clean α-Al2O3(0001), reaction Al(Me2amd)2* + H(Me2amd)(g) → Al(Me2amd)3* + H* (on O) (Me2amd = N,N'-dimethylacetamidinate) at a top Al atom (originally bonded to 3 O), A = 1.37 nm² per surface cell by ωB97M-V//r2SCAN+rVV10 (remark: not checked against measurements; a state may be metastable) => reaction energy of ligand uptake -0.06 eV
α-AlF3(01-12), five-coordinated site, reaction Al(NH2)2* + F* + NH3(g) → Al(NH2)3* + HF(g) at a top Al atom (originally bonded to 5 F), A = 1.92 nm² per surface cell by RPBE//r2SCAN+rVV10 (remark: not checked against measurements; a state may be metastable) => reaction energy of ligand uptake 1.67 eV
surface-chlorinated monoclinic HfO2(-111) (Cl coverage: 9.2 atoms/nm²), reaction Hf(py)* + pyridine(g) → Hf(py)2* (py = pyridine) at a top Hf atom (originally bonded to 4 O and 3 Cl), A = 1.31 nm² per surface cell by RPBE//r2SCAN+rVV10 (remark: not checked against measurements; a state may be metastable; crowded by its periodic images; includes the strain of a crowded layer; may include a rearrangement of the surface) => reaction energy of ligand uptake 0.36 eV